Calculated properties

Compound  Symmetry  Method  Index of refraction at 589 nm for light polarized perpendicular to the ab-plane  n_b(589 nm)  RI at 589 nm (along a)
monoclinic ordered Cs1.5Li0.5ThS3  C2/m  r2SCAN+rVV10 shifted to the HSE06 gap  2.19  2.25  2.26